Simulation summary

Formula	Method	Remark	Result
SiI3CH3 adsorbed on Si-terminated C54-TiSi2(111)	RPBE//rev-vdW-DF2	the same calculation in rev-vdW-DF2 missed its lab check	adsorption energy (negative if bound) 0.43 eV; formation energy (against CH4(g), SiH4(g), HI(g) and H2(g)) -1.16 eV
PI<sub>3</sub> → PI<sub>2</sub> + I (gas phase)	CCSD(T)//ωB97X-D3(BJ)	not checked against measurements	bond dissociation energy at 0 K 1.78 eV